When AgSbSe [C2/m] is calculated with PET-OMat-S (machine-learned potential), the Hill shear modulus is 11.25 GPa, the E_VRH is 29.88 GPa, the ν (Hill average) is 0.328, the polycrystalline P-wave velocity is 2.619 km s⁻¹, the speed of sound (shear waves, polycrystal) is 1.325 km s⁻¹ and the Debye temperature from elastic constants is 148.0 K.

We ran PET-OMAD-S (machine-learned potential) on YSc4InN6 [P-3m1] and found that its Hill shear modulus is 129.3 GPa, its E_VRH is 316.5 GPa, its c11 is 379.8 GPa, its c12 is 104.0 GPa, its c13 is 94.11 GPa and its c33 is 373.7 GPa.

We ran GGA-PBEsol on CdCN2 [C2/m] and found that its Hill shear modulus is 24.26 GPa, its E_VRH is 67.24 GPa, its ν (Hill average) is 0.386, its polycrystalline P-wave velocity is 5.202 km s⁻¹, its speed of sound (shear waves, polycrystal) is 2.241 km s⁻¹ and its Debye temperature from elastic constants is 319.8 K.

When Sc2SSe2 [Immm] is calculated with GGA-PBEsol, the Hill shear modulus is 36.10 GPa, the E_VRH is 88.66 GPa, the ν (Hill average) is 0.228, the polycrystalline P-wave velocity is 4.957 km s⁻¹ and the speed of sound (shear waves, polycrystal) is 2.942 km s⁻¹.

When Mo3Cu [Immm] is calculated with EAM (force field) (remark: doubtful: it relaxed to a cell whose proportions differ from the given one's by over 8%), the Hill shear modulus is 94.83 GPa, the E_VRH is 242.8 GPa, the ν (Hill average) is 0.280, the polycrystalline P-wave velocity is 5.685 km s⁻¹, the speed of sound (shear waves, polycrystal) is 3.142 km s⁻¹ and the Debye temperature from elastic constants is 420.9 K.

We ran SevenNet-l3i5 (machine-learned potential) on Sc2NiZn [Amm2] and found that its Hill shear modulus is 15.84 GPa, its E_VRH is 43.95 GPa, its ν (Hill average) is 0.387, its polycrystalline P-wave velocity is 4.237 km s⁻¹, its speed of sound (shear waves, polycrystal) is 1.817 km s⁻¹ and its Debye temperature from elastic constants is 231.1 K.

We ran GGA-PBEsol on NaAgCdSnS4 [I-4] and found that its Hill shear modulus is 12.61 GPa, its E_VRH is 34.74 GPa, its c11 is 54.22 GPa, its c12 is 43.32 GPa and its c13 is 41.25 GPa.

When SrMgNI [P63mc] is calculated with PET-OMAD-S (machine-learned potential), the Hill shear modulus is 29.57 GPa, the E_VRH is 75.71 GPa, the c11 is 111.8 GPa, the c12 is 43.31 GPa, the c13 is 25.71 GPa and the c33 is 105.9 GPa.

When Cd4Hg2S3Se3 [Cm] is calculated with GGA-PBEsol, the Hill shear modulus is 15.59 GPa, the E_VRH is 42.77 GPa, the max. Γ phonon freq. (computed cell) is 281.2 1/cm, the ν (Hill average) is 0.372, the polycrystalline P-wave velocity is 3.521 km s⁻¹ and the speed of sound (shear waves, polycrystal) is 1.591 km s⁻¹.

We ran rVV10 on In4Se3S [R3m] and found that its Hill shear modulus is 14.47 GPa, its E_VRH is 37.22 GPa, its c11 is 63.07 GPa, its c12 is 21.15 GPa, its c13 is 15.71 GPa and its c33 is 38.41 GPa.

We ran PET-MAD-S 1.6 (machine-learned potential) on Sr2CdP2 [Cmc21] and found that its Hill shear modulus is 30.12 GPa, its E_VRH is 74.29 GPa, its ν (Hill average) is 0.233, its polycrystalline P-wave velocity is 4.487 km s⁻¹, its speed of sound (shear waves, polycrystal) is 2.647 km s⁻¹ and its Debye temperature from elastic constants is 291.0 K.

When Hf5SnSe12 [F222] is calculated with GGA-PBEsol, the Hill shear modulus is 22.03 GPa, the E_VRH is 56.14 GPa, the max. Γ phonon freq. (computed cell) is 237.9 1/cm, the ν (Hill average) is 0.274, the polycrystalline P-wave velocity is 3.139 km s⁻¹ and the speed of sound (shear waves, polycrystal) is 1.750 km s⁻¹.

When Sr2CaO3 [P-3m1] is calculated with PET-OMAD-S (machine-learned potential), the Hill shear modulus is 60.31 GPa, the E_VRH is 149.4 GPa, the c11 is 172.7 GPa, the c12 is 56.67 GPa, the c13 is 57.02 GPa and the c33 is 171.6 GPa.

When MgRuZn [Imma] is calculated with PET-OMat-S (machine-learned potential), the Hill shear modulus is 57.02 GPa, the E_VRH is 146.8 GPa, the ν (Hill average) is 0.288, the polycrystalline P-wave velocity is 5.397 km s⁻¹, the speed of sound (shear waves, polycrystal) is 2.947 km s⁻¹ and the Debye temperature from elastic constants is 387.6 K.

When Rb2NaZnF6 [Fm-3m] is calculated with GGA-PBEsol, the Hill shear modulus is 21.26 GPa, the E_VRH is 54.77 GPa, the c11 is 75.21 GPa, the c12 is 26.94 GPa, the c44 is 19.54 GPa and the ν (Hill average) is 0.288.

We ran PET-OMAD-S (machine-learned potential) on TiAg2Zn [I4/mmm] and found that its Hill shear modulus is 32.24 GPa, its E_VRH is 88.69 GPa, its c11 is 193.9 GPa, its c12 is 48.14 GPa, its c13 is 113.1 GPa and its c33 is 130.0 GPa.